Simulation summary

According to harmonic transition-state theory on optB88-vdW//rev-vdW-DF2, the reaction Mo(PhMe)2* + O* → Mo(cyclo[C(CH2)CHCHCHCHCH])(PhMe)* + OH* on Mo(110) (remark: the same calculation in rev-vdW-DF2 missed its lab check on barriers) has a common logarithm of the rate constant of the forward reaction in s⁻¹ per site, at 200 °C and unit coverages of -0.3, a common logarithm of the rate constant of the forward reaction in s⁻¹ per site, at 300 °C and unit coverages of 1.9, a common logarithm of the rate constant of the forward reaction in s⁻¹ per site, at 400 °C and unit coverages of 3.5 and a base-10 logarithm of the per-site reverse rate constant in s⁻¹ at 300 °C and unit coverages of -16.0.
At the harmonic transition-state theory on r²SCAN+rVV10//rev-vdW-DF2 level, the dissociation step *CCCCC → *CCCC + *C on the (10-15) facet of Ru (remark: the same calculation in rev-vdW-DF2 missed its lab check on barriers) shows a log10(k$_{f}$/s⁻¹) at 200 °C of 1.7, a log10(k$_{f}$/s⁻¹) at 300 °C of 3.7, a log10(k$_{f}$/s⁻¹) at 400 °C of 5.1 and a base-10 logarithm of the per-site reverse rate constant in s⁻¹ at 300 °C and unit coverages of -2.8.